When Cs2RbIr3S6 in Cm is calculated with DFT (LDA), the ΔE_mix vs. R3m CsIrS2 and R3m RbIrS2 is 3.638 meV atom⁻¹.

When CsRb2Ir3S6 in Cm is calculated with DFT (LDA), the ΔE_mix vs. R3m CsIrS2 and R3m RbIrS2 is 3.820 meV atom⁻¹.